[r2SCAN+rVV10] Bi2Te2S (R3m): electrons per atom (filled shells, Bi 6s) = 2.0, band centre from the valence band top (filled shells, Bi 6s) = -10.60 eV, electrons per atom (filled shells, Bi 6p) = 2.5, electrons per atom (filled shells, Te 5s) = 1.9, band centre from the valence band top (filled shells, Te 5s) = -10.62 eV, electrons per atom (filled shells, Te 5p) = 4.3
[r2SCAN] AgAu7Zn2 (I4/mmm): formation energy = -0.09 eV/atom
[r2SCAN] Na3Sc(PO4)2 (C2/m): theoretical band gap = 4.85 eV
[r2SCAN+rVV10] In2USnTe4 (P2/m): states at the Fermi level per eV per atom of its element (Te 5s) = 0.010, states at the Fermi level per eV per atom of its element (Te 5p) = 0.23
[r2SCAN+rVV10 shifted to the HSE06 gap] Rb2KCdBr5 (I4/mcm): refractive index at 589 nm (across c) = 1.76, refractive index at 589 nm (along c) = 1.77
[r2SCAN] La3MgPt (C2/m): width of hyperbolic range = 0.00 eV, mean interband ε2 from 800 to 2500 nm = 44
[r2SCAN] Mg3Zn2In (Cmmm): colour CIELAB (L*) = 89, colour CIELAB (a*) = 4, colour CIELAB (b*) = -6, colour CIELAB (C*) = 7
[r2SCAN] Hf2CrZn (P4/mmm): magnetisation = 0.25 T, spin polarisation at Fermi level = -45 %
[r2SCAN] Sr3Lu2O5Br2 (I4/mmm): volume = 19.1 Å³/atom
[r2SCAN] Dy5Ni2In4 (Pbam): field gradient Vzz (Ni) = 5.95 ×10²¹ V/m², field gradient's asymmetry (Ni) = 0.38, quadrupole coupling size (Ni) = 23.3 MHz, highest NQR line (Ni) = 11.9 MHz
[r2SCAN] NaGaWO5 (C2/c): mean Bader charge (Na) = 0.91 e, mean Bader charge (Ga) = 1.98 e, mean Bader charge (W) = 3.23 e, mean Bader charge (O) = -1.22 e
[r2SCAN+rVV10] Ag2MgTiSe4 (I-4): mean electron effective mass = 1.50 m_e